Calculated properties

When Be<sub>2</sub>LiNaAs<sub>2</sub> (P4/nmm) (temperature: 300) is calculated with Boltzmann equation in PET-MAD, on a structure that the potential relaxed and DFT didn't, the mean lattice thermal conductivity at 300 K by the Boltzmann equation in a learned potential is 6.31 W/(m K), the lattice thermal conductivity in its best direction at 300 K by the Boltzmann equation in a learned potential is 8.41 W/(m K), the lattice thermal conductivity in its worst direction at 300 K by the Boltzmann equation in a learned potential is 2.11 W/(m K), the ratio of the best direction's lattice thermal conductivity to the worst's at 300 K by the Boltzmann equation in a learned potential is 3.98, the mean lattice thermal conductivity with one isotope of each element at 300 K by the Boltzmann equation in a learned potential is 6.32 W/(m K) and the mean width of the phonons, as a share of their frequency, at 300 K by the Boltzmann equation in a learned potential is 2.07 %.
We ran r²SCAN on Ti<sub>3</sub>HfBa<sub>4</sub>O<sub>12</sub> (R3m) and found that its shear modulus is 88 GPa and its Young's modulus is 218 GPa.